First-principles data

According to optB88-vdW//rev-vdW-DF2, Mo(CH₂CHCHCH₂)₃* dissociation to Mo(CH₂CHCHCH₂)₂(CH₂CHCCH₂)* + H* on O/Mo(110) with 11.4 O atoms/nm² (1.75 nm² cell) (remark: the same calculation in rev-vdW-DF2 missed its lab check on clean surfaces' barriers; the layer has a lower arrangement that the search missed; the barrier may be far too high, as the path may not begin at the reactant's lowest pose; the layer rearranges into a higher form than its reference, and a lower one may exist; the clean surface was searched harder than the layer; it binds differently on the clean surface) has a ΔΔE_TS (covered − clean, each vs. gas phase) of 4.52 eV.
According to r²SCAN+rVV10, HfO₂:N,F in the polar Pca21 orthorhombic phase, 1.56% N and 1.56% F anion-site substitution (stress-free, Hf32O62NF cell, uniform polarization reversal through the tetragonal structure) has a mean anion shift relative to the cation sublattice of 0.565 Å and an average dynamical charge per anion along the switching path of -1.91 e.
According to r2SCAN, the Sr_Zr–V_O pair in monoclinic zirconia (charge 0, on the O site with 3 Zr at 2.05 to 2.16 Å) (remark: such values missed their lab check) has an O 1s binding energy shift relative to defect-free bulk in the initial-state approximation (single atom 2.4 Å from the defect centre) of -0.24 eV, an O 1s binding energy shift relative to defect-free bulk in the initial-state approximation (single atom 2.5 Å from the defect centre) of -0.65 eV, an initial-state O 1s ΔBE referenced to the defect-free host (1 atom, distance to defect center 2.6 Å, algebraic minimum over 2 nonequivalent sites at that distance) of -0.41 eV, an initial-state chemical shift of the oxygen 1s binding energy, referenced to the perfect lattice, for the atom with the higher value of 2 distinct kinds lying 2.6 Å from the centre of the defect of 0.36 eV, an O 1s binding energy shift relative to defect-free bulk in the initial-state approximation (single atom 2.7 Å from the defect centre) of -0.32 eV and an initial-state O 1s core-level binding energy shift relative to pristine bulk for an atom 3.0 Å from the defect center (3rd highest value among 3 inequivalent site types at that distance) of 0.07 eV.
At the rev-vdW-DF2 level, Br adatom on Br-precovered (7.2 per nm²), Al-terminated Al₃Ta(110) (1.4 nm² cell) (remark: the surface itself rearranges; the layer rearranges into a lower form than its reference; the layer has a lower arrangement that the search missed; may include a further rebuilding of the surface) shows a smallest bond length between Br of the adsorbate and Al of the surface of 2.42 Å.
According to r²SCAN+rVV10, the band of the antisymmetric stretch of H bonded to Hf and Si (mixed with the symmetric stretch of H bonded to Hf and Si; the higher in wavenumber of 2 such; one mode per cell) at the reacting site after the step O-H* + SiH3(NSi2H6) → O-SiH3* + disilazane on hydroxylated monoclinic HfO2(-111), with 2.3 terminal OH and 2.3 bridging OH per nm² (1.3 nm² cell) (remark: such values missed their lab check in r2SCAN+rVV10; the product may have lower forms) has a wave number (harmonic) of 1676 1/cm and a harmonic freq. (deuterated, H → D) of 1197 1/cm.
At the ωB97M-V/SMD//B3LYP-D4 level, the rupture of the Si–N linkage upon H₂PO₄⁻ attack on Si(NH₂)₂F–N(SiH₃)₂ (a molecular model of silicon nitride) in aqueous media (3 further explicit waters, etchant at 1 mol/L, associative path) (remark: this method missed its lab check) shows a ΔG(INT3, adduct) vs. separated reactants at 25 °C of -61.8 kJ/mol, a G_rel of the 4th intermediate (adduct, 25 °C, separated reactants as reference) of -26.3 kJ/mol, a free energy of TS5 (Si-N bond breaking) at 25 °C with respect to the separated reactants of -11.1 kJ/mol and a free energy of the product complex with respect to the isolated reactants at 25 °C of -52.5 kJ/mol.
At the rev-vdW-DF2 level, the band of the antisymmetric N-H stretch of hydrogen-bonded NH2 bonded to Si (one mode per cell) at the reacting site after the step N-H* + SiMe3(NMe2) → N-SiMe3* + HNMe2 on a-Si₃N₄ surface model with NH₂ and NH terminations (areal densities of 4.3 and 4.3 nm⁻², respectively) (1.2 nm² cell) (remark: such values missed their lab check in r2SCAN+rVV10; one small patch, and a learned potential made the glass; the product may have lower forms) shows a wave number (harmonic) of 3484 1/cm.
According to LAK with a full core hole on r²SCAN geometries, an O atom (neighbours Zn at 1.86 Å (which has 3 O), Zn at 1.95 Å (4 O), Zn at 2.14 Å (4 O), In at 2.17 Å (5 O); 2.46 Å from the defect) at an O vacancy (charge +2; the missing O was bonded to 1 In and 3 Zn; nearest metals Zn at 2.0 Å, Zn at 2.2 Å, Zn at 2.5 Å, In at 2.6 Å and In at 3.3 Å) in amorphous In-Zn oxide (In:Zn = 1:5) (1 eV broadening, energy scale calibrated to ZnO's measured peak) (remark: not checked against measurements; a learned potential made the glass) has an absolute height of the 1st of 3 peaks in the oxygen K-edge absorption spectrum of 0.75 Mb, a cross section at the 2nd of 3 maxima in the O K-edge NEXAFS of 0.84 Mb and a σ_peak (O K-edge XAS, peak 3 of 3) of 0.85 Mb.
At the r²SCAN+rVV10 level, polar orthorhombic (Pca21) ZrO₂ with Y on 12.5% of the cation sites and compensating vacancies on 3.12% of the O sites ((001) film at +2% biaxial strain, one quasi-random Zr28Y4O62 cell, uniform polarization reversal through the tetragonal structure) (remark: not checked against measurements; a more distorted form of the stress-free polar phase is lower; the tetragonal structure is distorted; the reversed state isn't stable) shows an energy barrier to the tetragonal phase of 8.6 meV per formula unit.
According to RPBE on rescaled r²SCAN geometries, a free-standing (101̄0) nanofilm (thickness 3.03 nm) of WC (tungsten carbide) (space group P6̄m2) (24 atomic layers, unlike faces with the top one C-terminated) (remark: functionals differ widely on its moments) has a Fermi-level DOS per atom of 0.239 states/(eV atom).
According to optB88-vdW on rev-vdW-DF2 geometries, an ordered monolayer of the carboxylic acid C11H5F17O2 (R-COOH → RCOO* + H*, R = 1H,1H,2H,2H-perfluorodecyl, H* on a surface anion) on pristine (110) surface of rutile GeO₂ (2.24 molecules per nm², 2 per cell) (remark: not checked against measurements; sensitive to the slab's thickness) has a grafting energy per molecule from the vapour onto the ungrafted surface (favourable when negative) of -3.24 eV.
At the ωB97X-D3(BJ) level, the homogeneous gas reaction in which TiH(CH₃)Cl₂ and SiH₄ swap ligands to yield TiH₂(CH₃)Cl and SiH₃Cl shows an entropy of activation at 298 K and 1 bar (singlet pathway, from separated reactants) of -148.2 J/(mol K) and a ZPE correction to the singlet barrier height measured from the isolated reactants of 5.2 kJ/mol.